Ta3WC3 (R3m, No. 160) / DFT-r2SCAN / density: 15.07 g/cm³ / energy above competing phases: 39 meV/atom / cohesive energy: 8.36 eV/atom / states at Fermi level: 0.27 per eV per atom